{"compound": "gaseous GeCl2(OMe2)", "system": "name: dichloro(dimethyl ether)germanium", "method": "ωB97M-V//ωB97X-D3(BJ)", "Ge 4p share of the extra electron's orbital in the fragmented anion [%]": 85, "Cl 3p share of the extra electron's orbital in the fragmented anion [%]": 12, "root-mean-square radius of the extra electron's orbital in the fragmented anion [Å]": 1.9}